First-principles data

We ran HISS on a Si dangling bond (backed by two Si and one O) with B in place of the Si near the interface of HfO2/SiO2 on Si(001) (0.6 Å into the Si from interface 1, the upper (001) face of Si against SiO2) (remark: one site in one model; not checked against measurements) and found that its passivation reaction energy (negative if exothermic) exchanging atoms with α-rhombohedral B and Si (Fermi level at mid-gap of Si) is -0.30 eV.
When a wurtzite Al0.67Sc0.33N(0001) capacitor with short-circuited Pt(111) electrodes (8 cation planes thick, ordered alloy with zigzag chains of the rarer cation, fcc Pt strained to fit the film, abrupt single-domain model, with 2/3 N added for each outermost cation at its top interface, at the top electrode) is calculated with TASK on r2SCAN+rVV10 geometries (remark: the same calculation in r2SCAN+rVV10 missed its lab check; an electrode reconstructed; includes any change in the interface's bonding), the change in the electron barrier on polarization switching (pointing away from the electrode minus toward it) is 0.11 eV.
When NH2 on Ni-terminated delta-Ni2Si(100), cell setting b < a < c (1.05 nm² cell) is calculated with rev-vdW-DF2 (remark: not checked against measurements; the surface itself rearranges; may be far too high, as forms that rebuild the surface were set aside), the mean formation energy per adsorbate (13.4 per nm², against NH3(g) and H2(g)) is 0.04 eV.
When a complex of Si incorporated on the Ga sublattice and O incorporated on the P sublattice in zinc-blende GaP (in its lowest form at each charge) is calculated with hybrid DFT (HSE06) (remark: the pair may not be bound; not checked against measurements), the change in formation energy at a hydrostatic volume change of -1.5% (charge +2, Fermi level at the valence band top) is -24 meV, the change in formation energy at a hydrostatic volume change of +1.5% (charge +2, Fermi level at the valence band top) is 15 meV, the change in formation energy at -2% biaxial strain in the (001) plane in the most favourable orientation (charge +2, Fermi level at the valence band top) is -20 meV, the change in formation energy at +2% biaxial strain in the (001) plane in the most favourable orientation (charge +2, Fermi level at the valence band top) is 208 meV, the change in formation energy at -1% strain under uniaxial stress along [110] in the most favourable orientation (charge +2, Fermi level at the valence band top) is 34 meV and the change in formation energy at +1% strain under uniaxial stress along [110] in the most favourable orientation (charge +2, Fermi level at the valence band top) is 42 meV.
When cubic zinc-blende Al0.83Sc0.17N with 12.5% of the cations substituted by La (stress-free, one quasi-random Al34Sc8La6N48 cell) is calculated with r2SCAN+rVV10 (remark: not checked against measurements), the energy relative to the wurtzite phase is 70.3 meV per formula unit.
We ran r2SCAN+SOC on hexagonal TaSi2 (remark: not checked against measurements) and found that its electron-phonon coupling constant λ is 0.400, its transport electron-phonon coupling constant λ_tr (along a) is 0.401, its transport electron-phonon coupling constant λ_tr (along c) is 0.352 and its logarithmic average phonon energy ω_log is 23.2 meV.
We ran rev-vdW-DF2 on the band of the bend of OH bonded to two Hf (the 3rd highest in wavenumber of 5 such; one mode per cell) at the reacting site after the step O-H* + HfI4 → O-HfI3* + HI on HfO2(-111) (monoclinic, hydroxylated, terminal OH 2.3/nm², bridging OH 2.3/nm²) (1.3 nm² cell) (remark: such values missed their lab check in r2SCAN+rVV10; the product may have lower forms) and found that its harmonic wavenumber is 933 cm-1.
We ran r2SCAN+rVV10//rev-vdW-DF2 on the decomposition of surface-bound CF3C(O)2CHC(CF3)O to surface-bound CF2C(O)CHC(CF3)(O)O and fluorine adatom on Cu(111) (remark: not checked against measurements) and found that its reaction energy (each species adsorbed separately) is 0.42 eV.
When C2H2* → 2 CH* on C-precovered Rh(111) (4.0 C/nm²) (1.01 nm² cell) is calculated with r2SCAN+rVV10//rev-vdW-DF2 (remark: the same calculation in rev-vdW-DF2 missed its lab check on clean surfaces' barriers; the barrier may be far too high, as the top wasn't joined to the reactant; no saddle, as the path falls straight to the products; the slab's lower magnetic state isn't used), the energy of the proposed path's top above the adsorbed reactant is 0.74 eV and the energy of the proposed path's top above the separately adsorbed products is 0.98 eV.
We ran transition-state theory on r2SCAN+rVV10 (no better than guessing on published processes) on the initial uptake of tricarbonyl(trimethylenemethane)ruthenium after the inhibitor (dimethylamino)trimethylsilane (100 Pa; a layer with a one-molecule gap in each cell wherever it stays) on TiN(111), with a full layer of F in the places of the next N versus amorphous SiO2 with 4.1 OH per nm² (precursor at 10 Pa) (remark: this method missed its lab check on sticking probabilities; first steps on ideal surfaces, not a film's selectivity; one patch of a glass that a learned potential made; the limits are for a further step that takes 1 s or no time; the reference surface relaxed to a lower form; the slab has a lower form; this approach missed its lab check on selectivity; uptake on F-covered TiN may be too high; uptake on SiO2 is rough) and found that its lower limit of log10 of the uptake rate on F-covered TiN over that on SiO2 (250 °C) is -2.4 and its upper limit of log10 of the uptake rate on F-covered TiN over that on SiO2 (250 °C) is -0.6.
When interstitial carbon close to the interface of SiO2 with the (11-20) face of 4H-SiC (0.9 Å into the amorphous SiO2 from interface 1, bonded to 1 C + 1 O at charge +2, bonded to 1 O at charge -2) is calculated with hybrid DFT (HSE06) (remark: one site in one model; a metastable level; includes a wider rearrangement of the stack; the defect moves or rebonds away from this site; not converged with the cell's size; its depth differs with its charge; this method missed its lab check; includes rebonding), the vertical level above valence band of 4H-SiC (charge -2 to -1) is 1.61 eV, the relaxation energy after the vertical transition (charge -2 to -1) is 1.05 eV and the mass-weighted displacement ΔQ between the charge states (-1/-2) is 7.8 amu^½ Å.
We ran HSE06-D3(BJ)//r2SCAN+rVV10 on the etch step F2(g) → F (on a further Si and a further Si) + F (on a further Si), with the surface's Si-Si parted (the first reaction of F2 near the C-Si back bond of (*Si)CF3; once the site has reacted with 2 F2; C in place of the reacting Si atom) on Si(100)-(2×1), with one F on each dimer atom (1.18 nm² cell) (remark: not checked against measurements) and found that its adsorption energy before reaction (negative if bound) is -0.05 eV and its reaction energy (from the separated reactants to the product) is -5.35 eV.
We ran DFT (r2SCAN) on an O atom (bonded to 4 In; 3.71 Å from the defect) at interstitial H (charge -1; as a hydroxyl; nearest metals In at 2.6 Å, In at 2.7 Å, In at 3.0 Å, In at 3.2 Å and In at 3.2 Å) in amorphous In2O3 (remark: such values missed their lab check; a learned potential made the glass; it may ionize in a larger cell; metals trap two of the electrons, and in HSE06 such forms are almost never as stable as charge +1; includes a lasting rearrangement of the glass) and found that its quadrupole coupling C_Q of ¹⁷O is 3.60 MHz and its field-gradient asymmetry η is 0.19.
We ran CCSD(T)//ωB97X-D3(BJ) on the gas-phase ion-pair dissociation e⁻ + CH2=CHCN → CH2CCN⁺ + H⁻ + e⁻ (parent molecule: acrylonitrile) (remark: not checked against measurements) and found that its thermochemical threshold energy at 0 K is 13.11 eV.
When the gas-phase dissociative electron attachment e⁻ + MoF2Cl2 → MoF2Cl + Cl⁻ is calculated with B2GP-PLYP-D3(BJ)//ωB97X-D3(BJ) (remark: not checked against measurements), the thermochemical threshold energy at 0 K is -0.15 eV.
When N incorporated on the O sublattice in tetragonal rutile SnO2 (charge 0, spin 1/2, about C2v symmetry) is calculated with hybrid DFT (HSE06), the net spin on all the N atoms is 0.94 electrons, the net spin on all the O atoms is 0.08 electrons and the net spin on all the Sn atoms is -0.02 electrons.
When an O atom (neighbours Ga at 1.89 Å (which has 4 O), Zn at 1.96 Å (5 O), In at 2.14 Å (4 O), Zn at 2.16 Å (5 O); 2.71 Å from the defect) at interstitial H (charge -1; as H on metal; nearest metals Zn at 1.8 Å, In at 2.0 Å, Ga at 2.8 Å, Ga at 3.1 Å and In at 3.2 Å) in amorphous form of InGaZnO4 is calculated with DFT (r2SCAN) (remark: not checked against measurements; a learned potential made the glass; usually not the lowest form at this charge; without the cell's charged background, about 0.2 eV higher per unit of positive charge; with the core hole its sign may differ), the initial-state O 1s binding-energy shift (relative to its element's mean in the defect-free film) is 0.12 eV and the initial-state O 1s binding-energy shift (relative to the same atom without the defect) is 0.70 eV.
We ran harmonic transition-state theory on rev-vdW-DF2 on the reaction Ru(chd)(CO)3* → Ru(cyclo[CH2CHCHCHCHCH])(CO)3* + H* on Ru(0001) precovered with 7.5 NH per nm² (1.59 nm² cell, chd: 1,3-cyclohexadiene) (remark: this method missed its lab check on clean surfaces' barriers; a lower path, on which other bonds change too, may exist; may be too fast, as any rise to the separated fragments isn't counted) and found that its log10 of the forward rate constant in s⁻¹ (200 °C) is -1.9, its log10 of the forward rate constant in s⁻¹ (300 °C) is 0.9, its log10 of the forward rate constant in s⁻¹ (400 °C) is 2.8 and its log10 of the reaction probability per collision from the gas (300 °C, if the layer doesn't block it) is 0.0.
We ran DFT (r2SCAN) on the screw-oriented perfect dislocation in AlP (F-43m) (Burgers vector 1/2⟨110⟩, line along ⟨110⟩, core structure: glide set, reconstructed with a double period, dipole array with cores 19 Å apart) (remark: not checked against measurements) and found that its core energy (core radius b) is 0.525 eV/Å, its line energy (core and elastic parts) is 0.918 eV/Å, its prelogarithmic elastic factor is 0.360 eV/Å and its excess volume per unit length is 1.6 Å³/Å.
We ran transition-state theory on HSE06-D3(BJ)//r2SCAN+rVV10 on the etch step PF3(g) → F (on 1 Al) + PF2 (on 1 Al and 1 O) (PF3 breaking its P-F bond) on bare α-Al2O3(0001) (1.37 nm² cell) (remark: not checked against measurements) and found that its log10 of the rate of crossing the barrier in s⁻¹ (from the gas at 1 Torr, per free site, 250 °C) is 3.5, its log10 of the rate of crossing the barrier in s⁻¹ (from the gas at 1 Torr, per free site, 600 °C) is 2.5, its log10 of the rate constant of crossing the barrier in s⁻¹ (from the adsorbed state, 25 °C) is 4.8, its log10 of the rate constant of crossing the barrier in s⁻¹ (from the adsorbed state, 250 °C) is 7.8 and its log10 of the rate constant of crossing the barrier in s⁻¹ (from the adsorbed state, 600 °C) is 9.4.
We ran ωB97M-V//PBE0-D3(BJ) on the gas-phase reaction PtMe2(cod) + HF → PtMeF(cod) + CH4 (cod: 1,5-cyclooctadiene) (remark: not checked against measurements; the barrier from the reactants' complex may be much higher) and found that its activation enthalpy at 298 K (one step, from separated reactants) is 80.4 kJ/mol, its Gibbs energy of activation at 298 K and 1 bar (one step, from separated reactants) is 123 kJ/mol, its Gibbs energy of activation at 500 K and 1 bar (one step, from separated reactants) is 153 kJ/mol and its Gibbs energy of activation at 700 K and 1 bar (one step, from separated reactants) is 183 kJ/mol.
When an O vacancy near the interface of nitrided SiO2 on Si(001) (5.0 Å into the amorphous SiO2 from interface 1, total charge 0, reaction: Si-Si + H2 → Si-H + H-Si) is calculated with hybrid DFT (HSE06) (remark: one path at one site in one model; not checked against measurements), the forward barrier is 2.41 eV, the reverse barrier is 2.26 eV and the reaction energy (final less initial state) is 0.15 eV.
We ran HSE06 on r2SCAN+rVV10 geometries on the 180° domain wall on (010) in polar orthorhombic (Pca21) ZrO2 (with the tetragonal pattern kept and the polar layers shifted by half a cell, at +2% biaxial strain across the polar axis) (remark: not checked against measurements) and found that its wall energy is 174 mJ/m² and its barrier for the whole wall to move one step (with oxygen staying in its cation tetrahedron) is 5.0 mJ/m².
When O-deficient orthorhombic Pca2_1 ZrO2 with uncompensated vacancies on 3.12% of the O sites ((001) film at 0% biaxial strain, Zr32O62 cell) is calculated with DFT (r2SCAN) (remark: not checked against measurements), the mean static permittivity (at fixed strain) is 25.8, the static permittivity normal to the film (at fixed strain) is 27.4, the mean optical permittivity is 5.49, the static permittivity along the long axis a (at fixed strain) is 22.3, the static permittivity along b (at fixed strain) is 27.6 and the static permittivity along the polar axis c (at fixed strain) is 27.4.